DFT results

At the DD-PBE0 on HSE06 geometries level, a F–F defect pair (F_O–F_i) in monoclinic zirconium dioxide in P21/c (charge +1, spin 1/2, on the O site with 3 Zr at a mean 2.09 Å, about C1 symmetry, nucleus: Zr with 6 O at 2.05 to 2.29 Å and 2 F at 2.25 to 2.30 Å, 2.29 Å from the atom with the most spin) shows a ⁹¹Zr nuclear quadrupole coupling constant (NQCC) of 33.4 MHz and an integrated spin magnetization in the atom's Voronoi volume of -0.008 electrons.
At the r2SCAN on HSE06 geometries level, a Sr–Y defect pair (Sr_Hf–Y_Hf) in ordered Hf0.5Zr0.5O2 in Pc (polar orthorhombic phase, Hf and Zr in alternate (001) planes, charge 0, spin 1/2, about C1 symmetry, nucleus: Zr with 7 O at 2.08 to 2.30 Å, 2.11 Å from the atom with the most spin) (remark: a lower, rearranged state exists) shows a ⁹¹Zr nuclear quadrupole coupling constant (NQCC) of -32.3 MHz and an integrated spin magnetization in the atom's Voronoi volume of -0.013 electrons.